Calculated properties

## Rh3DyB2 in P6/mmm, hexagonal
DFT-r2SCAN results
real part of the dielectric function at 633 nm: -2.7
dielectric loss factor ε″ at 633 nm wavelength: 16

## Pd2MgAs in Pnma, orthorhombic
DFT-r2SCAN results
real part of the dielectric function at 633 nm: 3.5
dielectric loss factor ε″ at 633 nm wavelength: 14

## InRh2Y in P4/mmm, tetragonal
DFT-r2SCAN results
real part of the dielectric function at 633 nm: 1.8
dielectric loss factor ε″ at 633 nm wavelength: 25

## Pd6La2Si in Immm, orthorhombic
DFT-r2SCAN results
real part of the dielectric function at 633 nm: 1.2
dielectric loss factor ε″ at 633 nm wavelength: 16

## Cu2TiP in I41/amd, tetragonal
DFT-r2SCAN results
real part of the dielectric function at 633 nm: 2.7
dielectric loss factor ε″ at 633 nm wavelength: 22

## Rh4MgLa2Si3 in P-4m2, tetragonal
DFT-r2SCAN results
real part of the dielectric function at 633 nm: 1.9
dielectric loss factor ε″ at 633 nm wavelength: 17

## Al6AgTi in P-6m2, hexagonal
DFT-r2SCAN results
real part of the dielectric function at 633 nm: -4.6
dielectric loss factor ε″ at 633 nm wavelength: 35

## PdPt2B2 in Cc
DFT-r2SCAN results
real part of the dielectric function at 633 nm: 9.3
dielectric loss factor ε″ at 633 nm wavelength: 20

## Zn2PdSrSi in Imm2, orthorhombic
DFT-r2SCAN results
real part of the dielectric function at 633 nm: -4.2
dielectric loss factor ε″ at 633 nm wavelength: 17

## IrCoFe6 in Cmmm, orthorhombic
DFT-r2SCAN results
real part of the dielectric function at 633 nm: -1.1
dielectric loss factor ε″ at 633 nm wavelength: 20

## Al6Y5La in Immm, orthorhombic
DFT-r2SCAN results
real part of the dielectric function at 633 nm: -3.1
dielectric loss factor ε″ at 633 nm wavelength: 32

## Ca2RuAgN in P4/mmm
DFT-r2SCAN results
real part of the dielectric function at 633 nm: -4.8
dielectric loss factor ε″ at 633 nm wavelength: 10

## Ti4Cr3LaO12 in Im-3, cubic
r²SCAN+U results
real part of the dielectric function at 633 nm: 6.4
dielectric loss factor ε″ at 633 nm wavelength: 1.9

## CaCu5Ga2 in Immm
DFT-r2SCAN results
real part of the dielectric function at 633 nm: -18
dielectric loss factor ε″ at 633 nm wavelength: 8.2

## Sr2Pd4Sn3Sb in P-4m2
DFT-r2SCAN results
real part of the dielectric function at 633 nm: -9.4
dielectric loss factor ε″ at 633 nm wavelength: 9.7

## Y2TaNi9 in P4/mmm
DFT-r2SCAN results
real part of the dielectric function at 633 nm: 4.0
dielectric loss factor ε″ at 633 nm wavelength: 42